{"compound": "the reaction HCOOH* → CHOH* + O* on Ru(0001) precovered with 1.3 dmpd per nm²", "system": "1.59 nm² cell, dmpd: 2,4-dimethylpentadienyl", "method": "RPBE//rev-vdW-DF2", "remark": "an adsorbed state may be short-lived", "reverse E_a relative to isolated adsorbed products [eV]": 0.88}